Task: estimate the r2SCAN + SOC result for Tl2CeMgSe4 [P2/m].
Answer: spin-orbit-induced spin splitting in the valence band 0.00 meV, coefficient α of the SOC-induced valence-band spin splitting 0.00 eV Å, magnitude of the conduction-band spin splitting 0.00 meV and coefficient α of the linear-in-k spin splitting in the conduction band 0.00 eV Å

Task: estimate the r2SCAN + SOC result for NbO2F [Amm2].
Answer: spin-orbit-induced spin splitting in the valence band 1 meV, magnitude of the conduction-band spin splitting 0.00 meV and coefficient α of the linear-in-k spin splitting in the conduction band 0.18 eV Å

Task: estimate the r2SCAN + SOC result for BaZnO2 [Pnma].
Answer: spin-orbit-induced spin splitting in the valence band 0.00 meV, coefficient α of the SOC-induced valence-band spin splitting 0.00 eV Å, magnitude of the conduction-band spin splitting 0.00 meV and coefficient α of the linear-in-k spin splitting in the conduction band 0.00 eV Å

Task: estimate the r2SCAN + SOC result for C10H10O5Pb [P-1].
Answer: spin-orbit-induced spin splitting in the valence band 0.00 meV, coefficient α of the SOC-induced valence-band spin splitting 0.00 eV Å, magnitude of the conduction-band spin splitting 0.00 meV and coefficient α of the linear-in-k spin splitting in the conduction band 0.00 eV Å

Q: What does r2SCAN + SOC give for C10H10Cl4I2N2O2U [C2/m]?
A: The spin-orbit-induced spin splitting in the valence band is 0.00 meV, the coefficient α of the SOC-induced valence-band spin splitting is 0.00 eV Å, the magnitude of the conduction-band spin splitting is 0.00 meV and the coefficient α of the linear-in-k spin splitting in the conduction band is 0.00 eV Å.

Task: estimate the r2SCAN + SOC result for Sr3Lu4O9 [R3].
Answer: spin-orbit-induced spin splitting in the valence band 0.00 meV and magnitude of the conduction-band spin splitting 0.00 meV

Q: What does r2SCAN + SOC give for BiAlGeO5 [Pbam]?
A: The spin-orbit-induced spin splitting in the valence band is 0.00 meV, the coefficient α of the SOC-induced valence-band spin splitting is 0.00 eV Å, the magnitude of the conduction-band spin splitting is 0.00 meV and the coefficient α of the linear-in-k spin splitting in the conduction band is 0.00 eV Å.

Q: What does r2SCAN + SOC give for Cs2LiYF6 [Fm-3m]?
A: The spin-orbit-induced spin splitting in the valence band is 0.00 meV, the coefficient α of the SOC-induced valence-band spin splitting is 0.00 eV Å, the magnitude of the conduction-band spin splitting is 0.00 meV and the coefficient α of the linear-in-k spin splitting in the conduction band is 0.00 eV Å.

Task: estimate the r2SCAN + SOC result for rock salt CuCl.
Answer: spin-orbit-induced spin splitting in the valence band 0.00 meV, coefficient α of the SOC-induced valence-band spin splitting 0.00 eV Å, magnitude of the conduction-band spin splitting 0.00 meV and coefficient α of the linear-in-k spin splitting in the conduction band 0.00 eV Å

Q: What does r2SCAN + SOC give for Na2MgPt2O6 [C2/m]?
A: The spin-orbit-induced spin splitting in the valence band is 0.00 meV, the coefficient α of the SOC-induced valence-band spin splitting is 0.00 eV Å, the magnitude of the conduction-band spin splitting is 0.00 meV and the coefficient α of the linear-in-k spin splitting in the conduction band is 0.00 eV Å.

Q: What does r2SCAN + SOC give for Rb2NaLiO2 [Ibam]?
A: The spin-orbit-induced spin splitting in the valence band is 0.00 meV, the coefficient α of the SOC-induced valence-band spin splitting is 0.00 eV Å, the magnitude of the conduction-band spin splitting is 0.00 meV and the coefficient α of the linear-in-k spin splitting in the conduction band is 0.00 eV Å.

Q: What does r2SCAN + SOC give for C16H22F4I2N2 [P-1]?
A: The spin-orbit-induced spin splitting in the valence band is 0.00 meV, the coefficient α of the SOC-induced valence-band spin splitting is 0.00 eV Å, the magnitude of the conduction-band spin splitting is 0.00 meV and the coefficient α of the linear-in-k spin splitting in the conduction band is 0.00 eV Å.

Task: estimate the r2SCAN + SOC result for RbNaMg2Sb2 [P4mm].
Answer: spin-orbit-induced spin splitting in the valence band 0.00 meV, magnitude of the conduction-band spin splitting 0.00 meV and coefficient α of the linear-in-k spin splitting in the conduction band 0.21 eV Å

Q: What does r2SCAN + SOC give for TaNiGa [F-43m]?
A: The spin-orbit-induced spin splitting in the valence band is 0.00 meV, the coefficient α of the SOC-induced valence-band spin splitting is 0.05 eV Å, the magnitude of the conduction-band spin splitting is 7 meV and the coefficient α of the linear-in-k spin splitting in the conduction band is 0.33 eV Å.

Q: What does r2SCAN + SOC give for Ag2GaAsSe4 [I-4]?
A: The spin-orbit-induced spin splitting in the valence band is 76 meV, the magnitude of the conduction-band spin splitting is 0.00 meV and the coefficient α of the linear-in-k spin splitting in the conduction band is 0.13 eV Å.

Task: estimate the r2SCAN + SOC result for RbCuMgTe2 [Cmme].
Answer: spin-orbit-induced spin splitting in the valence band 0.00 meV, coefficient α of the SOC-induced valence-band spin splitting 0.00 eV Å, magnitude of the conduction-band spin splitting 0.00 meV and coefficient α of the linear-in-k spin splitting in the conduction band 0.00 eV Å

Q: What does r2SCAN + SOC give for RaMg2Se3 [Immm]?
A: The spin-orbit-induced spin splitting in the valence band is 0.00 meV, the coefficient α of the SOC-induced valence-band spin splitting is 0.00 eV Å, the magnitude of the conduction-band spin splitting is 0.00 meV and the coefficient α of the linear-in-k spin splitting in the conduction band is 0.00 eV Å.

Task: estimate the r2SCAN + SOC result for BaAg2F4 [I41/a].
Answer: spin-orbit-induced spin splitting in the valence band 0.00 meV, coefficient α of the SOC-induced valence-band spin splitting 0.00 eV Å, magnitude of the conduction-band spin splitting 0.00 meV and coefficient α of the linear-in-k spin splitting in the conduction band 0.00 eV Å

Task: estimate the r2SCAN + SOC result for Rb2HgSnTe4 [I-42m].
Answer: spin-orbit-induced spin splitting in the valence band 0.00 meV, magnitude of the conduction-band spin splitting 0.00 meV and coefficient α of the linear-in-k spin splitting in the conduction band 0.20 eV Å

Q: What does r2SCAN + SOC give for Rb3TlS3 [C2/m]?
A: The spin-orbit-induced spin splitting in the valence band is 0.00 meV, the coefficient α of the SOC-induced valence-band spin splitting is 0.00 eV Å, the magnitude of the conduction-band spin splitting is 0.00 meV and the coefficient α of the linear-in-k spin splitting in the conduction band is 0.00 eV Å.

Task: estimate the r2SCAN + SOC result for Na2AuNpO6 [C2/m].
Answer: spin-orbit-induced spin splitting in the valence band 0.00 meV, coefficient α of the SOC-induced valence-band spin splitting 0.00 eV Å, magnitude of the conduction-band spin splitting 0.00 meV and coefficient α of the linear-in-k spin splitting in the conduction band 0.00 eV Å

Q: What does r2SCAN + SOC give for ScVO4 [P21/c]?
A: The spin-orbit-induced spin splitting in the valence band is 0.00 meV, the coefficient α of the SOC-induced valence-band spin splitting is 0.00 eV Å, the magnitude of the conduction-band spin splitting is 0.00 meV and the coefficient α of the linear-in-k spin splitting in the conduction band is 0.00 eV Å.

Q: What does r2SCAN + SOC give for MgInAlO4 [P4122]?
A: The spin-orbit-induced spin splitting in the valence band is 0.00 meV and the magnitude of the conduction-band spin splitting is 0.00 meV.

Q: What does r2SCAN + SOC give for SrBiCuS3 [Pnma]?
A: The spin-orbit-induced spin splitting in the valence band is 0.00 meV, the coefficient α of the SOC-induced valence-band spin splitting is 0.00 eV Å, the magnitude of the conduction-band spin splitting is 0.00 meV and the coefficient α of the linear-in-k spin splitting in the conduction band is 0.00 eV Å.

Task: estimate the r2SCAN + SOC result for CuP15 [P-1].
Answer: spin-orbit-induced spin splitting in the valence band 0.00 meV, coefficient α of the SOC-induced valence-band spin splitting 0.00 eV Å, magnitude of the conduction-band spin splitting 0.00 meV and coefficient α of the linear-in-k spin splitting in the conduction band 0.00 eV Å

Q: What does r2SCAN + SOC give for Rb3SbSe3 [P213]?
A: The spin-orbit-induced spin splitting in the valence band is 19 meV, the coefficient α of the SOC-induced valence-band spin splitting is 0.23 eV Å, the magnitude of the conduction-band spin splitting is 10 meV and the coefficient α of the linear-in-k spin splitting in the conduction band is 0.13 eV Å.

Task: estimate the r2SCAN + SOC result for MgCd2Cl6 [C2/m].
Answer: spin-orbit-induced spin splitting in the valence band 0.00 meV, coefficient α of the SOC-induced valence-band spin splitting 0.00 eV Å, magnitude of the conduction-band spin splitting 0.00 meV and coefficient α of the linear-in-k spin splitting in the conduction band 0.00 eV Å

Q: What does r2SCAN + SOC give for C14H18Cl2N2S2 [P21/c]?
A: The spin-orbit-induced spin splitting in the valence band is 0.00 meV, the coefficient α of the SOC-induced valence-band spin splitting is 0.00 eV Å, the magnitude of the conduction-band spin splitting is 0.00 meV and the coefficient α of the linear-in-k spin splitting in the conduction band is 0.00 eV Å.

Q: What does r2SCAN + SOC give for PbAc2S4 [I-42d]?
A: The spin-orbit-induced spin splitting in the valence band is 26 meV and the magnitude of the conduction-band spin splitting is 18 meV.

Q: What does r2SCAN + SOC give for Ba2Ta2TeO10 [Pbca]?
A: The spin-orbit-induced spin splitting in the valence band is 0.00 meV, the coefficient α of the SOC-induced valence-band spin splitting is 0.00 eV Å, the magnitude of the conduction-band spin splitting is 0.00 meV and the coefficient α of the linear-in-k spin splitting in the conduction band is 0.00 eV Å.

Task: estimate the r2SCAN + SOC result for C12H14O2 [P-1].
Answer: spin-orbit-induced spin splitting in the valence band 0.00 meV, coefficient α of the SOC-induced valence-band spin splitting 0.00 eV Å, magnitude of the conduction-band spin splitting 0.00 meV and coefficient α of the linear-in-k spin splitting in the conduction band 0.00 eV Å

Q: What does r2SCAN + SOC give for Cs2MgSn [Cmcm]?
A: The spin-orbit-induced spin splitting in the valence band is 0.00 meV, the coefficient α of the SOC-induced valence-band spin splitting is 0.00 eV Å, the magnitude of the conduction-band spin splitting is 0.00 meV and the coefficient α of the linear-in-k spin splitting in the conduction band is 0.00 eV Å.